Calculated properties

## tetragonal Pd₃Te₄ (I4₁/amd), Cu-for-Pd substitution (Cu_Pd) (4-fold site), 1 of 12 replaced
AM05 results
density of electronic states g(E) within roughly 0.4 eV on either side of the Fermi level: 0.567 states/eV per atom

## tetragonal MgLaZnIn₂ (I-4m2), neutral vacancy on the Zn sublattice (V_Zn), 25-atom simulation cell, with respect to the elemental phases
DFT-PBEsol results
defect formation energy: 1.34 eV

## rhombohedral Ba₂La₂ZnW₂O₁₂ (R-3), Nb-for-W substitution (Nb_W), 1 of 4 replaced
BEEF-vdW results
remark: doubtful: it includes the strain energy of another functional's geometry
substitution energy: 0.37 eV

## trigonal Al₆P₂As₃Sb (P3m1), Sn-for-As substitution (Sn_As) (site 3 of 3), 1 of 9 replaced
r2SCAN+D3(BJ)-ATM results
remark: doubtful
M_tot per cell: 0.250 μB
max. atomic spin moment m_s: 0.037 μB